[r2SCAN] RhAgCu2 (P4/mmm): product of resistivity and electron mean free path, averaged over directions = 8.243 10⁻¹⁶ Ω m², ρ_0λ within the basal plane = 8.372 10⁻¹⁶ Ω m², product of resistivity and electron mean free path along the c direction = 7.997 10⁻¹⁶ Ω m², isotropic Poisson ratio (VRH) = 0.379, longitudinal sound speed in the polycrystalline material = 4.677 km/s, transverse acoustic velocity v_T in polycrystalline form = 2.067 km/s